Computed values

| crystal | symmetry | case | functional | remark | static dielectric constant |
|---|---|---|---|---|---|
| C2O6SrZn | R-3 | (10-10)-plane biaxial strain: +1.5%, cell clamped out of plane | GGA-PBEsol | - | 11.9 |
| As3Cs2Mg4Na2P | I4mm | under an applied pressure of 4 GPa | GGA-PBEsol | doubtful | 13.5 |